First-principles data

[RPBE] diffusion of the interstitial B in bulk tetragonal MoSi2 (remark: the same calculation in r2SCAN missed its lab check): migration energy barrier = 1.80 eV
[RPBE on r2SCAN geometries] RhSi (rhodium silicide) [Pnma], interstitial indium (In_{i}) diffusion, lattice constants ordered as b < a < c (remark: not checked against measurements): energy barrier for migration parallel to [010] = 1.91 eV, 3D migration barrier = 1.95 eV, formation energy of the highest transition state for In migration, referenced to bulk In = 5.56 eV
[HSE] cubic yttria, interstitial tin (Sn_{i}) diffusion, path: the lowest for long-range travel, charge +4 (remark: not checked against measurements): Em = 1.75 eV, ΔVm (> 0 if the migration barrier rises under compression) = 8.2 Å3, lowest slope of migration energy vs. tensile biaxial strain in the (001) plane among hop orientations = -313 meV/%, rate of change of the diffusion barrier with equibiaxial tensile strain in the (001) plane, highest value over orientations = 71 meV/%, smallest signed change in migration barrier per unit tensile strain over all orientations, uniaxial stress along [110] = -222 meV/%, maximum strain derivative of the migration barrier over orientations, uniaxial stress along [110] (tensile strain positive) = 131 meV/%
[r²SCAN] diffusion of the interstitial H in bulk WC-type TaN (remark: not checked against measurements): migration energy barrier = 2.13 eV
[PBEsol on r2SCAN geometries] NiAl (nickel monoaluminide) [Pm-3m], vacancy-mediated rhenium diffusion, occupying the Ni lattice site, associated with a missing Ni atom (remark: not checked against measurements; activation energies built on it missed their lab check): 3D migration barrier = 3.51 eV, highest transition-state energy among the impurity hops, referenced to the ground-state impurity–vacancy complex = 3.51 eV
[GGA-PBEsol] diffusion of the interstitial B in bulk CsCl-type RhAl (remark: not checked against measurements): migration energy barrier = 0.56 eV
[GGA-PBEsol] rhombohedral LaAlO3 [R-3c], Cl migration by the vacancy mechanism, path: the lowest for long-range travel, on O's site, paired with a vacancy of O, charge +3 (remark: the pair may not be bound; an unconfirmed saddle; not checked against measurements): Em = 1.02 eV
[r²SCAN] diffusion of the interstitial H along the coincidence interface of Al3Sc(111) with N-terminated wurtzite AlN(000-1), matched at 4:13 surface cells, rotated by 13.9°, AlN strained by 3.2% and 3.2% (remark: this method missed its lab check; an idealized interface): migration activation energy Ea,m parallel to [10-1] = 0.70 eV, migration activation energy Ea,m parallel to [-12-1] = 0.70 eV, minimum migration barrier over directions, relative to the bulk value = 0.55 eV, migration barrier in the easiest direction minus the bulk's, plus the segregation energy = -0.48 eV
[optB86b-vdW on r2SCAN geometries] MoN (molybdenum mononitride) [Pnma], vacancy-mediated rhenium diffusion, Mo-site substitution plus Mo vacancy, b < c < a cell convention (remark: not checked against measurements; the perfect host can distort, which makes this less sure; activation energies built on it missed their lab check): energy barrier for migration parallel to [100] = 3.01 eV, upper bound on the migration barrier for three-dimensional diffusion = 3.23 eV, highest transition-state energy among the impurity hops, referenced to the ground-state impurity–vacancy complex = 2.39 eV
[r²SCAN] MoC [P-6m2], Ir migration by the interstitial mechanism (remark: not checked against measurements): migration barrier within the (001) plane = 1.08 eV, upper bound on the migration barrier for three-dimensional diffusion = 3.08 eV, formation energy of the highest transition state for Ir migration, referenced to bulk Ir = 10.65 eV, true interstitial energy above the ground-state configuration on a host lattice site = 0.51 eV, migration barrier for purely interstitial diffusion, without occupying a host lattice site = 4.43 eV
[HSE] c-boron nitride, vacancy-assisted diffusion of substitutional titanium on boron sites, path: the lowest for long-range travel, charge -2 (remark: not checked against measurements): Em = 5.05 eV, ΔVm (> 0 if the migration barrier rises under compression) = 0.7 Å3, lowest slope of migration energy vs. tensile biaxial strain in the (001) plane among hop orientations = -144 meV/%, rate of change of the diffusion barrier with equibiaxial tensile strain in the (001) plane, highest value over orientations = 195 meV/%, smallest signed change in migration barrier per unit tensile strain over all orientations, uniaxial stress along [110] = -197 meV/%, maximum strain derivative of the migration barrier over orientations, uniaxial stress along [110] (tensile strain positive) = 199 meV/%
[GGA-PBEsol] diffusion of the Si self-interstitial along the Σ5 (310)[001] symmetric tilt grain boundary in fluorite CoSi2 (remark: not checked against measurements; the defect's lowest form includes an antisite, and might come apart; may depend on the cell's width): migration activation energy Ea,m parallel to [1-30] = 2.26 eV
[PBEsol on r2SCAN geometries] HfC (hafnium monocarbide) [Fm-3m], vacancy-mediated manganese diffusion, occupying the Hf lattice site, associated with a missing Hf atom (remark: not checked against measurements; a lower path may be missing; activation energies built on it missed their lab check): 3D migration barrier = 4.81 eV, highest transition-state energy among the impurity hops, referenced to the ground-state impurity–vacancy complex = 4.45 eV
[r²SCAN] diffusion of the Ni self-interstitial along the coincidence interface of NiAl(110) with O-terminated α-quartz SiO2(0001), 15:8 supercell match, relative rotation 30°, with the strain (2.9% and 0.8%) applied to SiO2 (remark: this method missed its lab check; an idealized interface; metastable, as the host can rebuild around the defect): migration activation energy Ea,m parallel to [001] = 1.78 eV, migration activation energy Ea,m parallel to [1-10] = 1.89 eV, minimum migration barrier over directions, relative to the bulk value = 1.56 eV, migration barrier in the easiest direction minus the bulk's, plus the segregation energy = -2.26 eV
[r²SCAN] diffusion of the interstitial H along the coincidence interface of IrAl(110) with Ta-terminated WC-type TaN(0001), 9:16 supercell match, relative rotation 5.9°, with the strain (-0.4% and -4.2%) applied to TaN (remark: this method missed its lab check; an idealized interface): migration activation energy Ea,m parallel to [001] = 0.74 eV, migration activation energy Ea,m parallel to [1-10] = 0.74 eV, minimum migration barrier over directions, relative to the bulk value = 0.18 eV, migration barrier in the easiest direction minus the bulk's, plus the segregation energy = -1.46 eV
[RPBE on r2SCAN geometries] Ta4N5 [I4/m], interstitial hafnium (Hf_{i}) diffusion (remark: not checked against measurements): energy barrier for migration parallel to [001] = 5.19 eV, upper bound on the migration barrier for three-dimensional diffusion = 5.24 eV, formation energy of the highest transition state for Hf migration, referenced to bulk Hf = 4.81 eV
[PBEsol on r2SCAN geometries] PtAl2 (platinum dialuminide) [Fm-3m], vacancy-mediated gallium diffusion, occupying the Al lattice site, associated with a missing Al atom (remark: not checked against measurements; activation energies built on it missed their lab check): 3D migration barrier = 0.96 eV, highest transition-state energy among the impurity hops, referenced to the ground-state impurity–vacancy complex = 0.88 eV
[PBEsol on r2SCAN geometries] VN (vanadium mononitride) [P-6m2], vacancy-mediated germanium diffusion, occupying the N lattice site, associated with a missing N atom (remark: not checked against measurements; a structure wasn't relaxed in its final electronic state; activation energies built on it missed their lab check): migration barrier within the (001) plane = 3.62 eV, upper bound on the migration barrier for three-dimensional diffusion = 4.79 eV, highest transition-state energy among the impurity hops, referenced to the ground-state impurity–vacancy complex = 2.35 eV
[PBEsol on r2SCAN geometries] TiN (titanium mononitride) [Fm-3m], interstitial niobium (Nb_{i}) diffusion (remark: not checked against measurements; a lower path may be missing): 3D migration barrier = 2.15 eV, formation energy of the highest transition state for Nb migration, referenced to bulk Nb = 12.17 eV
[r²SCAN] WSi2 (tungsten disilicide) [I4/mmm], vacancy-mediated calcium diffusion, occupying the Si lattice site, associated with a missing Si atom (remark: not checked against measurements; activation energies built on it missed their lab check): migration barrier within the (001) plane = 1.40 eV, upper bound on the migration barrier for three-dimensional diffusion = 2.34 eV, highest transition-state energy among the impurity hops, referenced to the ground-state impurity–vacancy complex = 0.23 eV
[HSE06 on r2SCAN geometries] Ta4N3 [I4/mmm], Al migration by the interstitial mechanism, vacancy-ordered rock-salt structure (remark: not checked against measurements; a hybrid on so coarse a k-mesh is unreliable in a metal): migration barrier within the (001) plane = 2.93 eV
[r²SCAN] theta-aluminum oxide, interstitial hafnium (Hf_{i}) diffusion, path: the lowest for long-range travel along one line, charge +2 (remark: depends on the cell's size; not checked against measurements): Em = 2.69 eV
[PBEsol on r2SCAN geometries] NbN [P-6m2], Bi migration by the vacancy mechanism, on N's site, paired with a vacancy of N (remark: not checked against measurements; an upper bound; activation energies built on it missed their lab check): migration barrier within the (001) plane = 3.79 eV, upper bound on the migration barrier for three-dimensional diffusion = 4.73 eV, highest transition-state energy among the impurity hops, referenced to the ground-state impurity–vacancy complex = 3.16 eV
[GGA-PBEsol] diffusion of the interstitial B in bulk fluorite NiSi2 (remark: not checked against measurements; some host atoms leave their sites in the lowest form): migration energy barrier = 0.07 eV
[RPBE] diffusion of the pair of substitutional B and a vacancy on Si sites along the (113) twin boundary in C54 TiSi2, axes labelled shortest to longest as a, b, c (remark: not checked against measurements): migration activation energy Ea,m parallel to [1-10] = 1.35 eV, Ea for in-plane migration perpendicular to [1-10] = 1.35 eV, minimum migration barrier over directions, relative to the bulk value = 0.48 eV, migration barrier in the easiest direction minus the bulk's, plus the segregation energy = -2.21 eV
[RPBE on r2SCAN geometries] Nb2N (diniobium nitride) [P-31m], interstitial titanium (Ti_{i}) diffusion (remark: not checked against measurements): migration barrier within the (001) plane = 0.63 eV, 3D migration barrier = 0.63 eV, formation energy of the highest transition state for Ti migration, referenced to bulk Ti = 6.54 eV
[GGA-PBEsol] diffusion of the pair of substitutional Mg and a vacancy on Si sites along the (011) twin boundary in MnP-type NiSi (remark: not checked against measurements): migration activation energy Ea,m parallel to [100] = 1.67 eV, migration activation energy Ea,m parallel to [01-1] = 1.67 eV, minimum migration barrier over directions, relative to the bulk value = 0.26 eV, migration barrier in the easiest direction minus the bulk's, plus the segregation energy = -0.16 eV
[optB86b-vdW on r2SCAN geometries] WN (tungsten mononitride) [Pm-3m], interstitial chromium (Cr_{i}) diffusion (remark: not checked against measurements): 3D migration barrier = 5.73 eV, formation energy of the highest transition state for Cr migration, referenced to bulk Cr = 5.18 eV
[r²SCAN] ScAl [Pm-3m], vacancy-mediated iridium diffusion, occupying the Al lattice site, associated with a missing Al atom (remark: not checked against measurements; the whole cell distorts, so it may depend on the cell's size; an upper bound; activation energies built on it missed their lab check): 3D migration barrier = 2.91 eV, highest transition-state energy among the impurity hops, referenced to the ground-state impurity–vacancy complex = 2.69 eV
[optB86b-vdW on r2SCAN geometries] OsAl [Pm-3m], vacancy-mediated iridium diffusion, occupying the Os lattice site, associated with a missing Os atom (remark: not checked against measurements; an upper bound; activation energies built on it missed their lab check): 3D migration barrier = 2.91 eV, highest transition-state energy among the impurity hops, referenced to the ground-state impurity–vacancy complex = 2.84 eV
[optB86b-vdW on r2SCAN geometries] TiB2 (titanium diboride) [P6/mmm], vacancy-mediated iron diffusion, occupying the Ti lattice site, associated with a missing Ti atom (remark: not checked against measurements; activation energies built on it missed their lab check): migration barrier within the (001) plane = 5.14 eV, upper bound on the migration barrier for three-dimensional diffusion = 8.57 eV, highest transition-state energy among the impurity hops, referenced to the ground-state impurity–vacancy complex = 2.97 eV
[RPBE on r2SCAN geometries] Ta2AlC [P63/mmc], vacancy-mediated germanium diffusion, occupying the Al lattice site, associated with a missing Al atom (remark: not checked against measurements; activation energies built on it missed their lab check): migration barrier within the (001) plane = 0.70 eV, highest transition-state energy among the impurity hops, referenced to the ground-state impurity–vacancy complex = 0.43 eV